V2AlC MAX phase [P63/mmc], -3% uniaxial strain along [11-20], other dimensions held; DFT (LDA); electronic density of states near the Fermi level (within about 0.2 eV): 0.522 states/eV per atom; strain energy per atom: 13.23 meV per atom; axial stress under uniaxial loading (tensile positive): -12.31 GPa
D019 WCo3 [P63/mmc], -3% biaxial strain in the (0001) plane; LDA (VWN); electronic density of states near the Fermi level (within about 0.2 eV): 1.034 states/eV per atom; maximum spin magnetic moment on a single atom: 0.000 μB
HgP₂ [C2/m, monoclinic]; DFT (PBEsol); electronic density of states near the Fermi level (within about 0.2 eV): 0.374 states/eV per atom; average Fermi velocity: 7.614 10⁵ m/s
Zn₂AgV [P4/mmm, tetragonal]; DFT (PBEsol); electronic density of states near the Fermi level (within about 0.2 eV): 0.574 states/eV per atom; average Fermi velocity: 4.144 10⁵ m/s; isotropic shear modulus μ (Hill approximation): 49.90 GPa; Young's modulus (Voigt–Reuss–Hill average): 133.4 GPa; single-crystal elastic constant C11: 234.9 GPa; single-crystal elastic constant C12: 64.59 GPa
Zr₅TiC₃ [R3, rhombohedral], on the lattice of TiTa5C3; DFT (PBEsol); electronic density of states near the Fermi level (within about 0.2 eV): 0.728 states/eV per atom
GaRuMg [Pmmm, orthorhombic], +0.8% biaxial strain in the (100) plane; hybrid DFT (HSE06); electronic density of states near the Fermi level (within about 0.2 eV): 0.349 states/eV per atom; average Fermi velocity: 7.050 10⁵ m/s; strain energy per atom: 1.311 meV per atom; average of the two in-plane principal stresses (tension taken as positive): 1.368 GPa
CGSe [P3m1, trigonal]; hybrid DFT (HSE06); electronic density of states near the Fermi level (within about 0.2 eV): 0.058 states/eV per atom
TiNbGe [I4/mmm, tetragonal]; HSE12s; electronic density of states near the Fermi level (within about 0.2 eV): 0.427 states/eV per atom
YZrTe [P4/nmm]; DFT (r2SCAN); electronic density of states near the Fermi level (within about 0.2 eV): 0.484 states/eV per atom; directionally averaged bare plasma frequency: 3.705 eV; free-carrier plasma energy in the ab plane: 4.146 eV; free-carrier plasma energy in the c direction: 2.610 eV; direction-averaged resistivity scaling figure of merit (ρ0λ): 19.62 10⁻¹⁶ Ω m²; resistivity–mean free path product in the basal plane: 16.61 10⁻¹⁶ Ω m²
Zn₃Ag₂Mg [P6/mmm, hexagonal], on the lattice of MgPd2Zn3; HISS+SOC; electronic density of states near the Fermi level (within about 0.2 eV): 0.216 states/eV per atom
ZrNi3B [Pm-3m]; DFT (PBEsol); electronic density of states near the Fermi level (within about 0.2 eV): 0.932 states/eV per atom
Sc₂N [P3̄m1, trigonal], on the lattice of Sc2O; DFT (LDA); electronic density of states near the Fermi level (within about 0.2 eV): 0.972 states/eV per atom; average Fermi velocity: 2.387 10⁵ m/s